Relaxed structures from a DFT study of the gas-phase protolysis BCl3 + CH3CH2OH → BCl2OCH2CH3 + HCl

They can include metastable forms and fragments. Learned potentials proposed many of the starting structures.

The reactants' complex (1 B, 2 C, 3 Cl, 6 H and 1 O atoms, singlet), relaxed in ωB97X-D3(BJ):
13
pbc="F F F"
Cl 0.827 -3.108 0.789
B 1.036 -1.329 1.102
Cl 2.689 -0.714 0.639
Cl 0.485 -0.768 2.73
C -1.25 1.121 -0.984
H -1.276 2.211 -1.131
H -2.173 0.816 -0.468
H -1.227 0.65 -1.98
C -0.028 0.762 -0.17
H 0.917 1.043 -0.654
H -0.052 1.187 0.841
O -0.004 -0.686 0.059
H 0.057 -1.184 -0.773
